First-principles data

At the PBEsol with a finer k-mesh on r2SCAN+rVV10 geometries level, a short-circuited Rh(001)/BaTiO3(001)/Rh(001) capacitor with a tetragonal P4mm film (thickness 16 cation planes, terminated by TiO2 at the lower and BaO at the upper interface, face-centered cubic rhodium strained to match the film, abrupt junctions, single domain, P spontaneously reversed to point to the top electrode) (remark: the same calculation in HSE06 missed its lab check) shows an n-type Schottky barrier with polarisation pointing away from the interface of 0.33 eV, an EC − EF at the interface that the polarisation points towards of 0.62 eV, a Φp (P pointing away from the interface) of 1.50 eV and a depth of the valence-band maximum below the electrode Fermi level (P toward the interface) of 1.21 eV.

According to HSE06 band edges on the r2SCAN+rVV10 line-up, a shorted ferroelectric capacitor with P4mm BaTiO3(001) meeting the terminal Ru plane of RuAl(001) at both interfaces (single-domain TiO2-terminated slab, 17 cation layers thick, CsCl-type RuAl constrained to the slab's in-plane lattice, abrupt contacts) (remark: this method missed its lab check; the electrode is strained by up to 5.9%; carriers spilled into the film in r2SCAN+rVV10, so barriers and fields reflect a pinned band edge, not the interface) has an n-type Schottky barrier with polarisation pointing away from the interface of 0.99 eV, an EC − EF at the interface that the polarisation points towards of 0.32 eV, a Φp (P pointing away from the interface) of 2.32 eV and a depth of the valence-band maximum below the electrode Fermi level (P toward the interface) of 3.00 eV.

At the PBEsol on r2SCAN+rVV10 geometries level, a wurtzite-structured AlN(0001) thin film with tungsten-terminated WN(0001) top and bottom electrodes shorted together (monodomain ferroelectric 8 cation layers thick, NiAs-type WN constrained to its in-plane lattice, abrupt interfaces) (remark: the same calculation in HSE06 missed its lab check) shows an n-type Schottky barrier with polarisation pointing away from the interface of 1.87 eV, an EC − EF at the interface that the polarisation points towards of 2.58 eV, a Φp (P pointing away from the interface) of 2.37 eV and a depth of the valence-band maximum below the electrode Fermi level (P toward the interface) of 1.66 eV.

According to PBEsol with a finer k-mesh on r2SCAN+rVV10 geometries, a short-circuited Ni(110)/wurtzite AlN(0001)/Ni(110) capacitor (8 cation planes in the film, lattice mismatch taken up by straining the fcc nickel, sharp-interface monodomain model) (remark: the same calculation in HSE06 missed its lab check) has an n-type Schottky barrier with polarisation pointing away from the interface of 2.86 eV, an EC − EF at the interface that the polarisation points towards of 2.33 eV, a Φp (P pointing away from the interface) of 1.34 eV and a depth of the valence-band maximum below the electrode Fermi level (P toward the interface) of 1.87 eV.

According to TASK on r2SCAN+rVV10 geometries, a wurtzite-structured Al0.67Sc0.33N(0001) thin film with tungsten-terminated WN(0001) top and bottom electrodes shorted together (thickness 8 cation layers, zigzag-chain ordering of the minority cation, WN in the NiAs structure strained to the film's in-plane lattice, single domain, abrupt interfaces) (remark: the same calculation in HSE06 missed its lab check) has an n-type Schottky barrier with polarisation pointing away from the interface of 0.89 eV, an EC − EF at the interface that the polarisation points towards of 1.92 eV, a Φp (P pointing away from the interface) of 3.11 eV and a depth of the valence-band maximum below the electrode Fermi level (P toward the interface) of 2.08 eV.

At the LDA on r2SCAN+rVV10 geometries level, the NiSi2(001)/Pca2_1-HfO2(001)/NiSi2(001) junction in short circuit with Si termination of both electrodes (tFE = 8 cation layers, NiSi2 (fluorite type) strained to match the FE, single domain, abrupt electrode/FE interfaces, P = 0 for cubic fluorite) (remark: the same calculation in HSE06 missed its lab check; the electrode is strained by up to 6.7%; an electrode reconstructed) shows an n-type Schottky barrier with polarisation pointing away from the interface of 1.44 eV, an EC − EF at the interface that the polarisation points towards of 1.29 eV, a Φp (P pointing away from the interface) of 2.83 eV and a depth of the valence-band maximum below the electrode Fermi level (P toward the interface) of 2.98 eV.

At the PBEsol on r2SCAN+rVV10 geometries level, a shorted metal-insulator-metal capacitor with RuAl(110) electrodes and a wurtzite AlN(0001) dielectric (monodomain ferroelectric 8 cation layers thick, CsCl-type RuAl constrained to its in-plane lattice, abrupt interfaces) (remark: the same calculation in HSE06 missed its lab check; the electrode is strained by up to 6.2%; an electrode reconstructed) shows an n-type Schottky barrier with polarisation pointing away from the interface of 2.20 eV, an EC − EF at the interface that the polarisation points towards of 2.50 eV, a Φp (P pointing away from the interface) of 2.03 eV and a depth of the valence-band maximum below the electrode Fermi level (P toward the interface) of 1.73 eV.

According to RPBE on r2SCAN+rVV10 geometries, an orthorhombic (Pca2_1) Hf0.5Zr0.5O2(111) ferroelectric capacitor with Ru(0001) electrodes at zero bias (6 cation planes thick, ordered alloy, hcp Ru strained to fit the film, abrupt single-domain model, polarization counted from cubic fluorite, with 1/2 O removed and 1/2 N added for each outermost cation at its top interface, polarized away from the top interface) (remark: the same calculation in HSE06 missed its lab check) has an n-type Schottky barrier with polarisation pointing away from the interface of 1.49 eV, an EC − EF at the interface that the polarisation points towards of 1.83 eV, a Φp (P pointing away from the interface) of 2.64 eV and a depth of the valence-band maximum below the electrode Fermi level (P toward the interface) of 2.31 eV.